DFT results

Calculations on the aqueous Ge(SiH$_3$)(OH)F-SiH$_3$ + HF reaction (Ge–Si cleavage, SiGe cluster model) (extra explicit waters: 3, etchant: 1 M, mechanism: associative) with ωB97M-V/SMD//B3LYP-D4 (remark: this method missed its lab check; ωB97M-V's barriers for Ge and SiGe are far above those from measured etch rates) yield a Gibbs energy barrier at 25 °C (largest rise from the reactants or any minimum reached first) of 158.1 kJ/mol, a log10 of the Eyring rate per bond in s⁻¹ (25 °C, 1 mol/L of etchant) of -14.9 and a log10 of the second-order Eyring rate constant per bond in L mol⁻¹ s⁻¹ (25 °C, dilute limit) of -14.9. Calculations on solute Bi atoms in RhAl [Pm$\bar{3}$m] (chemical-potential range limited by precipitation of the pure elements or by vacancies forming spontaneously, without other compounds as competing phases) with RPBE on r²SCAN geometries (remark: the same calculation in r2SCAN missed its lab check; may not be converged with the cell's size; this route is in doubt) yield an equilibrium activation energy of diffusion by Rh vacancies, from its most stable site (Rh-rich) of 7.23 eV and an equilibrium activation energy of diffusion by Rh vacancies, from its most stable site (Al-rich) of 2.66 eV. With harmonic transition-state theory on rev-vdW-DF2, we obtain for the reaction Rh(CH2CHCHCH2)(Cp)* + O* → Rh(CH2CHCHCH)(Cp)* + OH* on Rh(111) (remark: this method missed its lab check on barriers; an adsorbate's ring lies on the surface, and has nearly left its metal) a log10 of the forward rate constant in s⁻¹ (200 °C, per site at unit coverages) of -1.6, a log10 of the forward rate constant in s⁻¹ (300 °C, per site at unit coverages) of 0.9 and a log10 of the forward rate constant in s⁻¹ (400 °C, per site at unit coverages) of 2.6. With RPBE//rev-vdW-DF2, we obtain for the reaction Al(CH3)2Cl* → Al(CH3)2* + Cl* on Al-terminated RuAl(100) precovered with 1.9 dmbd per nm² (1.61 nm² cell, dmbd: 2,3-dimethylbutadiene) (remark: the barrier may be too high, as the path starts above the reactants' lowest state; the saddle has no imaginary mode on a rigid slab; the clean surface's cell may differ in width) an energy of the transition state less that on the clean surface, both relative to the gas of 0.58 eV. With PBEsol on HSE06 geometries, we obtain for Tc on Si's site in 4H-SiC [P63mc] (4H polytype, charge +1, spin 1, on the quasi-cubic site of Si, about C3v symmetry, nucleus: Si with 4 C at 1.87 to 1.91 Å, 3.09 Å from the atom with the most spin, mean of 3 alike) (remark: the isotropic part lacks core polarization) an isotropic ²⁹Si hyperfine coupling a of -24.9 MHz and an axial ²⁹Si hyperfine coupling b (A∥ = a + 2b) of -2.26 MHz. Calculations on SiMe3(NMe2) adsorbed on bare diamond(100), with symmetric dimers (2×1) (coverage 0.99 per nm², reacted: split into SiC4H12N (on C) and CH3 (on C), 1 Si-C bond opened) with r²SCAN+rVV10 (remark: this method missed its lab check; other products may be lower) yield a reactive adsorption energy from the gas (negative if exothermic) of -3.63 eV. With harmonic transition-state theory on optB88-vdW//rev-vdW-DF2, we obtain for the reaction Si2Cl6* → 2 SiCl3* on Si-terminated TaSi2(10-12) precovered with 2.6 N(CH3)2 per nm² (1.53 nm² cell) (remark: the same calculation in rev-vdW-DF2 missed its lab check on clean surfaces' barriers; a lower path, on which other bonds change too, may exist; only an estimate, as no saddle converged; may be too fast, as any rise to the separated fragments isn't counted) a log10 of the forward rate constant in s⁻¹ (200 °C) of -1.4, a log10 of the forward rate constant in s⁻¹ (300 °C) of 1.1, a log10 of the forward rate constant in s⁻¹ (400 °C) of 2.9 and a log10 of the reaction probability per collision from the gas (300 °C, if the layer doesn't block it) of -8.0. With DFT-HSE06, we obtain for a vacancy on the O sublattice adjacent to a Mg-on-Hf substitution in ordered Hf$_{0.5}$Zr$_{0.5}$O$_2$ [Pc] (polar orthorhombic phase, Hf and Zr in alternate (001) planes, charge -1, spin 1/2, on the O site with 2 Hf and 1 Zr at a mean 2.11 Å, about C1 symmetry, nucleus: O with 2 Hf at 2.09 to 2.33 Å and 2 Zr at 2.16 to 2.23 Å, 2.23 Å from the atom with the most spin) a principal ¹⁷O hyperfine value (smallest in size) of -9.30 MHz, a principal ¹⁷O hyperfine value (middle in size) of -9.50 MHz, a principal ¹⁷O hyperfine value (largest in size) of -22.3 MHz and a core-polarization part of the isotropic ¹⁷O hyperfine coupling of 2.60 MHz. Calculations on a single H substituting for one O in amorphous Sn–Zn oxide of composition Sn:Zn = 1:2 (averaged over sites, Fermi level at E$_C$, chemical potentials from ½O$_2$ and ½H$_2$) with DD-PBE0 (remark: a learned potential made the glass; not checked against measurements) yield a formation energy (charge +1) of 3.58 eV. Calculations on a single Pt adatom on Ag(111) under 1.5% of biaxial compression with DFT-PBEsol (remark: the same calculation in r2SCAN+rVV10 missed its lab check on metal adatoms) yield an adsorption energy from the free atom (negative if bound) of -4.218 eV. Calculations on an N atom (in C4H12N2Ti; bonded to 2 C and Ti; one of 2 alike) of the adsorbed product of the step Ti(NMe2)3* → Ti(NMe2)2* + NMe2* (earlier: Ti(NMe2)4 dissociates at its bond to NMe2) on uncovered (111) face of copper (coverage 1.14 × 10¹⁴ cm⁻²) with r²SCAN+rVV10 (remark: the product may have lower forms) yield a bond length N-C of 1.45 Å, a bond length N-Ti of 1.92 Å and a height above the adsorbate-free surface's top heavy atom of 3.5 Å. With ωB97M-V with measured sublimation enthalpies and rev-vdW-DF2's formation energy of the solid, we obtain for the reaction Ni(iPr-amd)2(g) + SiH4(g) → NiSi(s) + 2 CH3CH(CH3)NCHCH3(g) + 4/3 CH3CCH(g) + 2 HCN(g) + 13/3 H2(g) (iPr-amd: N,N'-diisopropylacetamidinate) (remark: this method missed its lab check) a reaction enthalpy at 298 K of 4.65 eV. With ωB97X-D3(BJ), we obtain for the product complex of the gas-phase ligand exchange Hf(CH3O)4 + AlCl3 → Hf(CH3O)3Cl + Al(CH3O)Cl2 (singlet) an entropy at 298 K and 1 bar relative to the separated reactants of -180.8 J/(mol K), a O-Al distance (additional bond between the two reactants) of 1.79 Å, a O-Al Mayer bond order (additional bond between the two reactants) of 0.73 and a total Hirshfeld charge on the first reactant's atoms of 0.28 e. Calculations on the band of the Hf-Cl stretch of Cl bonded to Hf (one mode per cell) at the reacting site after the step HfCl4 → HfCl3* + Cl* on bare beta-Ga$_2$O$_3$ (010) (cell covering 1.4 square nanometres) with rev-vdW-DF2 (remark: other bonds also changed, which the equation doesn't show; the product may have lower forms) yield a mean length of the stretching bonds of 2.319 Å. With DD-r²SCAN, we obtain for a Si-on-Hf substitution adjacent to a La-on-Hf substitution in monoclinic HfO$_2$ (most stable geometry for each charge state) (remark: not checked against measurements) a relaxation volume (charge -1, Fermi level at the valence band top) of 14.0 Å³, a relaxation volume (charge -1, Fermi level at the conduction band bottom) of 12.7 Å³, a slope of the formation energy with tensile biaxial strain in the (001) plane (charge -1, Fermi level at the valence band top) of -168 meV/% and a slope of the formation energy with tensile strain under uniaxial stress along [100] (charge -1, Fermi level at the valence band top) of -180 meV/%. Calculations on an O atom (of a hydroxyl; neighbours Zn at 2.01 Å (which has 4 O), Zn at 2.08 Å (5 O), In at 2.25 Å (5 O); H at 0.991 Å; 0.99 Å from the defect) at interstitial H (charge +1; as a hydroxyl; nearest metals Zn at 2.4 Å, In at 2.8 Å, Zn at 2.8 Å, Zn at 2.8 Å and In at 2.9 Å) in non-crystalline In-Zn oxide of metal composition In:Zn = 1:5 (smeared by 1 eV, energy axis anchored to the peak position measured for ZnO) with r²SCAN with half a core hole (remark: such values missed their lab check; a learned potential made the glass; includes a lasting rearrangement of the glass) yield an onset of the O K-edge absorption (where the cross-section reaches 0.25 Mb) of 533.31 eV, a centroid of the O K-edge absorption (over 528 to 548 eV) of 540.20 eV, a peak energy of the O K-edge absorption (1st of 2 peaks) of 535.8 eV and a peak energy of the O K-edge absorption (2nd of 2 peaks) of 540.4 eV. Calculations on diffusion of the pair of substitutional Cl and a vacancy on Si sites along the coincidence interface of tetragonal WSi2(110) with Ti-terminated TiN(111) (matched at 4:9 surface cells, rotated by 0.2°, TiN strained by 1.2% and 0.4%) with DFT-PBEsol (remark: the same calculation in r2SCAN missed its lab check; an idealized interface) yield a migration barrier (along [-111]) of 3.73 eV, a migration barrier (in the plane, perpendicular to [-111]) of 3.73 eV, a migration barrier in the easiest direction minus the bulk's of 2.36 eV and a migration barrier in the easiest direction minus the bulk's, plus the segregation energy of 0.06 eV. Calculations on an O atom (bonded to 2 Ga and 1 Zn; 2.87 Å from the defect) at interstitial H (charge +1; as a hydroxyl; nearest metals Ga at 2.3 Å, Zn at 2.6 Å, Zn at 2.6 Å, Ga at 3.1 Å and Zn at 3.1 Å) in non-crystalline Ga-Zn oxide of metal composition Ga:Zn = 2:1 with DFT-r2SCAN (remark: such values missed their lab check; a learned potential made the glass; the sign means little, as η is near 1) yield a quadrupole coupling C_Q of ¹⁷O of 4.85 MHz and a field-gradient asymmetry η of 0.91. Calculations on a Mo atom (bonded to 5 S at 2.35 to 2.39 Å; 2.3 Å from the defect's centre; 3.0 Å into the monolayer MoS2 from the other interface) at an S vacancy (charge 0; 1.5 Å into the monolayer MoS2 from the interface) in a stack of amorphous SiO2 on monolayer MoS2 with PBEsol ΔSCF on HSE06+D3(BJ) geometries (remark: atoms' shifts narrowly missed their lab check; one small model of the interface; includes a wider rearrangement of the stack; atoms move off their sites) yield a core-level Mo 3d binding-energy shift (relative to the mean line inside the monolayer MoS2 without the defect) of -0.14 eV, an initial-state part of the Mo 3d shift (relative to the mean line inside the monolayer MoS2 without the defect) of -0.05 eV and a final-state (screening) part of the Mo 3d shift (relative to the mean line inside the monolayer MoS2 without the defect) of -0.09 eV. Calculations on the band of the antisymmetric deformation of SiH3 bonded to Si (2 modes per cell) at the reacting site after the step Si2H6(g) → SiH3* + SiH3* (at the two atoms of one dimer (bare Si and bare C)) on Si(001)-(2×1) surface terminated with hydrogen except at the reaction site (cell covering 2.4 square nanometres) with DFT-PBEsol (remark: not checked against measurements; the product may have lower forms; rough, from few k-points) yield an infrared intensity (per cell, summed over both in-plane directions) of 140 km/mol. Calculations on a single Cu adatom on one layer of pseudomorphic Ru on Pt(111) with DFT-PBEsol (remark: not checked against measurements; the added element's arrangement is assumed) yield a hopping diffusion barrier in the easiest direction of 0.195 eV. With r²SCAN+rVV10, we obtain for one N atom on a suspended h-BN monolayer with a V_B whose 3 rim atoms are O-substituted (at its lowest-energy site) (remark: bonds of the sheet break open; a lower state that displaces an atom of the sheet isn't counted) a computed gap between the filled and empty levels at Γ (in a periodic sheet of 71 atoms) of 2.06 eV. With PBE0-D3(BJ) on r²SCAN+rVV10 geometries, we obtain for the reaction Si-C + CH3OH → Si-OCH3 + H-C of one molecule with one Si-C bond in hydrogenated amorphous silicon carbide (SiC:H) with 42% H (modelled as Si40C44H60) (at one 1.91 Å bond picked for a low transition state, with the attacked Si bonded to 1 H and 3 C, and the leaving C to 1 H and 3 Si at angles of 101°, 103° and 131° to the bond) (remark: barely checked against measurements; the glass is a bond-switching model; probably about 0.2 eV too low, to judge by coupled cluster on molecules) a transition-state energy (relative to the free gas and the empty glass) of 1.36 eV and an activation barrier (from the molecule's lowest state beside the bond) of 1.16 eV. With LAK on r²SCAN geometries, we obtain for an O atom (bonded to 1 Ga and 3 Zn; 3.18 Å from the defect) at an O vacancy (charge 0; the missing O was bonded to 2 In and 2 Zn; nearest metals Zn at 1.6 Å, Zn at 1.7 Å, In at 2.0 Å, In at 2.3 Å and Ga at 3.3 Å) in a-In–Ga–Zn–O with cation ratio In:Ga:Zn = 5:1:3 (remark: such values missed their lab check; a learned potential made the glass; the structure isn't a minimum in HSE06) a quadrupole coupling C_Q of ¹⁷O of 2.77 MHz. Calculations on Si-H bond oxidation by aqueous HO$_2$⁻ (SiGe cluster model SiH(GeH$_3$)(OH)-H) (3 additional explicit water molecules, 1 M etchant, stepwise oxidation) with PBE0-D3(BJ)/SMD//B3LYP-D4 (remark: this method missed its lab check) yield a Gibbs energy barrier at 25 °C (largest rise from the reactants or any minimum reached first) of 53.5 kJ/mol and a log10 of the Eyring rate per bond in s⁻¹ (25 °C, 1 mol/L of etchant) of 3.4. Calculations on Zr at the Σ3 (111)[1-10] symmetric tilt grain boundary in fcc Al (substituting for Al 2.3 Å from the boundary plane, one solute atom per 0.83 nm²) with DFT-r2SCAN (remark: this method missed its lab check; may depend on the cell's size) yield a segregation energy from a substitutional site in bulk Al (negative if bound) of -0.08 eV. With r²SCAN on r²SCAN+rVV10 geometries, we obtain for an O atom (bonded to C, and to Ti of the surface) of intact adsorbed HCOOH on anatase TiO$_2$(101) fluorinated to 5.2 terminal and 5.2 bridging F per nm² (coverage 0.86 × 10¹⁴ cm⁻²) a Bader charge of O (ground state) of -1.20 e, a Bader charge of O (with the core hole, counting its charge) of -0.71 e and an adsorbate's gain of Bader electrons with the core hole (which overstates the charge transfer) of 0.19. Calculations on the reaction C2H5* + H* → C2H6(g) (recombinative desorption) at a threefold atom at the trench's edge and the dimer atom that it bears (Ga-C2H5 and As-H) on otherwise clean GaAs(001)-β2(2×4) (2.55 nm² cell) with transition-state theory on HSE06-D3(BJ)//r²SCAN+rVV10 (remark: r2SCAN+rVV10 missed its lab check on barriers; a higher saddle may lie on the way; the surface rearranged as it relaxed) yield a log10 of the rate constant of crossing the barrier in s⁻¹ (400 °C) of 0.2, a log10 of the rate constant of crossing the barrier in s⁻¹ (550 °C) of 2.5 and a log10 of the rate constant of crossing the barrier in s⁻¹ (700 °C) of 4.2. Calculations on a Zn atom (bonded to 5 O; 3.57 Å from the defect) at an O vacancy (charge +2; the missing O was bonded to 1 In and 3 Zn; nearest metals Zn at 2.4 Å, In at 2.4 Å, Zn at 2.5 Å, Zn at 2.7 Å and Zn at 2.9 Å) in non-crystalline In-Zn oxide of metal composition In:Zn = 1:3 with HSE06 on r²SCAN geometries (remark: such values missed their lab check; a learned potential made the glass; the sign means little, as η is near 1) yield a quadrupole coupling C_Q of ⁶⁷Zn of -18.9 MHz. With r²SCAN ΔSCF on r²SCAN+rVV10 geometries, we obtain for a surface Zn atom (bonded to 3 O, and to O of the adsorbate; 1.3 Å below the adsorbate-free surface's top heavy atom) beside intact adsorbed hexafluoroacetylacetone (enol) on hydroxyl-covered wurtzite-type ZnO(0001) bearing 5.6 bridge-bonded OH groups per square nanometer (coverage 0.92 × 10¹⁴ cm⁻²) (remark: its lab check passed, but had no case like this; the slab has an unscreened polarization field; a bond of the surface opens) a final-state (screening) part of the Zn 2p3/2 shift (relative to the substrate's own line) of 0.33 eV. With r²SCAN+rVV10, we obtain for a P-on-Ge substitution in ordered GeSe$_{0.75}$S$_{0.25}$ [P$\bar{1}$] (ordered alloy, Wyckoff position 2i with 1 S and 2 Se neighbors at an average distance of 2.53 Å) a Bader charge of the P atom (defect charge +1) of 0.56 e and a Bader charge of the P atom (defect charge -1) of 0.04 e. Calculations on Al diffusion along the (21-31) twin boundary in hcp Ru with RPBE (remark: the same calculation in r2SCAN missed its lab check) yield a migration barrier of the pair of substitutional Al and a vacancy on Ru sites (along [-12-1-3]) of 1.65 eV, a migration barrier of the pair of substitutional Al and a vacancy on Ru sites (in the plane, perpendicular to [-12-1-3]) of 1.65 eV, a migration barrier of the Al interstitial or interstitialcy (along [-12-1-3]) of 1.38 eV and a migration barrier of the Al interstitial or interstitialcy (in the plane, perpendicular to [-12-1-3]) of 1.83 eV.